DFT results

[r2SCAN on HSE06 geometries] bixbyite In2O3 [Ia-3], vacancy of In next to interstitial H, charge -1, spin 1/2, on the In site with 6 O at a mean 2.19 Å, about C1 symmetry, nucleus: In with 6 O at 2.13 to 2.25 Å, 2.25 Å from the atom with the most spin (remark: this charge is never the stable one; the isotropic part lacks core polarization): Fermi contact hyperfine parameter a of ¹¹⁵In = -72.5 MHz, anisotropic ¹¹⁵In hyperfine interaction constant b (A∥ = a + 2b) = -2.66 MHz
[PBEsol on HSE06 geometries] monoclinic InGaZnO4 [P2/m, No. 10], Se on the O site, Ga and Zn ordered in rows, charge +3, spin 1/2, on the O site with 1 Ga and 3 In at a mean 2.15 Å, about C1 symmetry, nucleus: In with 6 O at 2.15 to 2.27 Å, 3.2 Å from the atom with the most spin (remark: this charge is never the stable one; the isotropic part lacks core polarization): Fermi contact hyperfine parameter a of ¹¹⁵In = -43.1 MHz, anisotropic ¹¹⁵In hyperfine interaction constant b (A∥ = a + 2b) = -1.28 MHz